According to PBEsol at r²SCAN's lattice, Ca on Ga's site next to interstitial F in wurtzite GaN in P63mc (charge -2, Cs symmetry) (remark: further local modes may be missing) has a mean separation of the defect's fluorine atom from 2 neighbouring gallium atoms of 2.011 Å.